When C5H7CdCl2N3O3 (space group P-1) is calculated with r2SCAN+rVV10, the effective mass of holes at an angle of 8° to [1−10] is 3.0 m_0, the effective mass of holes at an angle of 8° to [111] is 7.0 m_0 and the effective mass of holes at an angle of 21° to [11−1] is 37 m_0. When Pt1 S5 Y7 (space group No. 63) is calculated with DFT-r2SCAN, the density of states at the Fermi energy including spin-orbit interaction is 0.44 per eV per atom and the cohesive energy per atom with spin-orbit coupling (SOC) is 5.70 eV per atom.